CuGaSTe (space group P-3m1) was studied in r2SCAN+D3(BJ), where its formation energy per atom equals -0.15 eV atom⁻¹.

Within PBEsol, V5W3 (space group No. 65) (remark: without LO-TO splitting) is found to have a highest optical phonon frequency at Γ of 299 1/cm.